First-principles data

Mo3Si2N6 in P-3m1, trigonal
functional: DFT (r2SCAN)
formation energy: -0.87 eV/atom

TlMo2F7 in I4/mmm
functional: DFT (r2SCAN)
net magnetic moment: 0.00 μB/atom

CsAuHg in P213, cubic
functional: DFT (r2SCAN)
volume: 37.4 Å³/atom

aluminum oxyfluoride in Pmmn, orthorhombic
functional: rev-vdW-DF2
formation energy: -3.36 eV/atom